First-principles data

Task: estimate the DFT-r2SCAN result for Nb2V3Pt intermetallic [P63/mmc, no. 194].
Answer: average net Bader charge per Nb atom 0.76 e, average net Bader charge per V atom 0.24 e and average net Bader charge per Pt atom -2.24 e

Q: What does DFT-r2SCAN give for RbSrRhO3 [C2/m]?
A: The formation energy is -1.8 eV/atom.

Task: estimate the DFT-r2SCAN result for Co5Si (cobalt silicide) [P4/mmm, no. 123].
Answer: formation energy -0.1 eV/atom

Task: estimate the DFT-r2SCAN result for Pd2RhGe (palladium rhodium germanide) [Fmmm, no. 69].
Answer: shear modulus 57.9 GPa, E 157 GPa, Poisson coefficient 0.36, crystallographic density Dx 11.1 g/cm³, bulk modulus 184 GPa and universal elastic anisotropy (AU) 0.06

Q: What does r²SCAN+rVV10 give for C12H6HgI2N2O2 [Cc, no. 9]?
A: The energy above the ground-state hull is 266 meV atom⁻¹, the atomization energy per atom is 5.12 eV/atom, the crystallographic density Dx is 3.23 g/cm³ and the E_form (SOC) is -0.101 eV/atom.

Task: estimate the r²SCAN with spin–orbit coupling result for SrLaAgSeS2 [Cmcm, no. 63].
Answer: r2SCAN gap with SOC 2.14 eV

Task: estimate the DFT-HSE06 result for YTi(PO4)2 [C2, no. 5].
Answer: calculated minimum direct band gap 3.46 eV

Q: What does r²SCAN+U give for Tl2CdCoF6 [P2/m]?
A: The mean Co spin moment together with the spin it induces in its surroundings is 3 μ_B.

Q: What does DFT-r2SCAN give for CaSiAs2 [C2/c, no. 15]?
A: The formation energy is -0.7 eV/atom.

Q: What does r²SCAN+U give for Li3Mn(PO4)2 [C2/c, no. 15]?
A: The average atomic basin volume of lithium from Bader analysis is 3.2 Å3, the average atomic basin volume of manganese from Bader analysis is 8.1 Å3, the average atomic basin volume of phosphorus from Bader analysis is 2.7 Å3 and the average atomic basin volume of oxygen from Bader analysis is 14.4 Å3.

Task: estimate the r²SCAN+U+rVV10 result for C14H26MnO20S2 [P-1, no. 2].
Answer: Mn 3d electron count per atom (filled states) 5.2, DOS-weighted average of E − E_VBM over occupied Mn 3d states -1.68 eV, H 1s electron count per atom (filled states) 0.4, DOS-weighted average of E − E_VBM over occupied H 1s states -7.36 eV, C 2p electron count per atom (filled states) 2.6 and DOS-weighted average of E − E_VBM over occupied C 2p states -5.40 eV

Q: What does DFT-r2SCAN give for TiRhPtSn intermetallic [I-4m2, no. 119]?
A: The formation energy is -0.7 eV/atom.

Q: What does r²SCAN+U give for Li3MnFeO6 (lithium manganese iron oxide) [C2, no. 5]?
A: The electron effective mass m* is 3.50 m_e.

Q: What does DFT-r2SCAN give for Mn2Co intermetallic [I4/mmm, no. 139]?
A: The atomic volume is 13 Å3/atom.

Task: estimate the r²SCAN+rVV10 result for CaAgSb (calcium silver antimonide) [P21/m, no. 11].
Answer: average net Bader charge per Ca atom 1.40 e, average net Bader charge per Ag atom -0.25 e and average net Bader charge per Sb atom -1.15 e

Task: estimate the DFT-r2SCAN result for CaY3Se4 (calcium yttrium selenide) [I4/mmm, no. 139].
Answer: ε2^inter(0.5 eV) 73, ε2^inter(0.75 eV) 17, ε2^inter(1 eV) 4.9, ε2^inter(1.25 eV) 2.3, ε2^inter(1.5 eV) 1.5 and ε2^inter(2 eV) 1.1